Computed values

formula; symmetry; case; experimental value; theory; remark; result
Mg5V4O9 (magnesium vanadium oxide); Immm; -; -; r²SCAN; -; "density 4.52 g/cm³; decomposition energy (negative if stable) 23 meV/atom; energy of cohesion 5.56 eV/atom"
cubic Laves phase Co2Zr; -; no spin; Co2Zr (Fd-3m): bulk modulus = 153 GPa; PBE; -; bulk modulus B_0 189 GPa
B2BeO4; P2/c; -; -; r2SCAN+rVV10; -; net magnetization 0.00 μ_B/atom
CaLaCuS3 (calcium lanthanum copper sulfide); Pmmn; -; -; r²SCAN; -; E_f -1.89 eV/atom
HfSnS3 (hafnium tin sulfide); Pnma; -; -; PBE; -; calculated minimum direct energy gap 1.23 eV
LiV2F6 (lithium vanadium fluoride); P-31c; -; -; r²SCAN; -; "density 3.80 g/cm³; energy of cohesion 5.02 eV/atom; D(E_F) 0.462 per eV per atom"
Tl4BaSe3; I4/mcm; -; -; HSE06+D3; -; E_f -0.85 eV/atom
Hg2PtI6 (mercury platinum iodide); P-1; -; -; HSE06; -; calculated minimum direct energy gap 1.98 eV
BrCs2HO; P21/m; -; -; r2SCAN+rVV10; -; "density 4.06 g/cm³; decomposition energy (negative if stable) 22 meV/atom; energy of cohesion 3.33 eV/atom"
Na2InGaTe4; I-42m; -; -; HSEsol; -; E_f -0.70 eV/atom
K2Li3InTe4 (potassium lithium indium telluride); P-3m1; -; -; HSEsol; -; net magnetization 0.00 μ_B/atom
AlSiSe3; R-3; -; -; r2SCAN+rVV10; -; net magnetization 0.00 μ_B/atom
Ti3Ni7B2 (titanium nickel boride); R-3m; -; -; r²SCAN; -; average volume per atom 11.1 Å³ per atom
Sb3(C2O4)2Cl5; P1; -; -; r2SCAN+D4; -; "density 3.13 g/cm³; decomposition energy (negative if stable) 98 meV/atom"
CuAlSe2 (copper aluminum selenide); Pna21; -; CuAlSe2 (chalcopyrite, I-42d): bulk modulus = 84 GPa; r²SCAN; -; bulk modulus B_0 71 GPa
YNi4In; F-43m; -; -; PBE; -; bulk modulus B_0 133 GPa
intermetallic MoNi5Be2; I4/mmm; -; -; r²SCAN; -; net magnetization 0.00 μ_B/atom
FHKO3P; P21; -; -; HSE06; -; calculated minimum direct energy gap 7.59 eV
BaNd2MnS5; I4/mcm; -; -; r²SCAN; 4f moments left out; "maximum atomic magnetic moment μ_max 3.99 μB; spontaneous magnetization 0.00 T; energetic preference for ferromagnetism over the lowest-lying alternative ordering -30 meV per magnetic atom"
BCl7S; R3m; -; -; HSE06; -; calculated energy gap 3.28 eV
Cu2CdSiSe4; Pmn21; -; -; r²SCAN; -; net magnetization 0.00 μ_B/atom
LuFeH3; Cmcm; -; -; PBE; -; "density 8.91 g/cm³; decomposition energy (negative if stable) 81 meV/atom; energy of cohesion 3.56 eV/atom; D(E_F) 0.16 per eV per atom"
BaZn2Sb2 (barium zinc antimonide); Pnma; -; -; r2SCAN+rVV10; -; net magnetization 0.00 μ_B/atom
MgP4Si2Zn; Pc; gap: HSE06, wavelength: 589, thickness: 500; -; an independent-particle absorption spectrum (r2SCAN, shifted to HSE06's gap); -; "calculated absorption onset relative to the band gap 0.51 eV; polarization-dependent absorption edge shift 0.12 eV; α at λ = 589 nm 0.00 per μm; maximum theoretical power conversion efficiency (PCE) of a solar absorber layer 500 nm thick 7.1 %; optical constant n at 589 nm 3.14; Δn at 589 nm 0.053"
CsCd2Sb2 (cesium cadmium antimonide); I4/mmm; -; -; r2SCAN+rVV10; -; net magnetization 0.00 μ_B/atom
LiCo2H2 (lithium cobalt hydride); P-3m1; -; -; PBEsol; -; average volume per atom 7.2 Å³ per atom
Nb5Se4; I4/m; -; -; r²SCAN; -; net magnetization 0.00 μ_B/atom
BiCmBr6; Amm2; -; -; r2SCAN+rVV10; -; "density 6.60 g/cm³; decomposition energy (negative if stable) 9 meV/atom; energy of cohesion 3.37 eV/atom"
V4ReAs4; I4/m; -; -; r²SCAN; -; E_f -0.54 eV/atom
K6LaSb3 (potassium lanthanum antimonide); Cmc21; -; -; HSE06; -; calculated energy gap 1.13 eV
CsRb2LiCl4 (cesium rubidium lithium chloride); P4/mmm; -; -; r2SCAN+rVV10; -; "density 3.25 g/cm³; decomposition energy (negative if stable) 57 meV/atom; energy of cohesion 3.37 eV/atom"
MnHf3N3; P4/mmm; compare: mixture; -; PBE; -; "volume per atom (PBE) 11.91 Å³ per atom; ΔE_f (PBE) -1.435 eV/atom; maximum atomic magnetic moment (PBE) 0.62 μB"